Calculated properties

derived from a search for surface states (r2SCAN) gives BaSrMg4Sb4 (P-3m1) a semilocal E<sub>g</sub>(surface)/E<sub>g</sub>(bulk) of 100 %.

DFT (PBE) gives the NH-bridged silicon dimer terminated by H<sub>2</sub>N (left) and Cl (right) a combined strain and steric hindrance energy of 0.31 eV per dimer and an IE of 4.61 eV.

DFT (r2SCAN) predicts that tetragonal IrLuSi<sub>3</sub> (I4mm) has an atomic volume of 16.6 A^3/atom.

r2SCAN+rVV10 predicts that rhombohedral S<sub>2</sub>ScTl (R-3m) has a theoretical density of 5.69 g/cm3, an E<sub>hull</sub> (compound itself excluded from the hull) of -27 meV atom⁻¹ and an atomisation energy per atom of 4.78 eV per atom.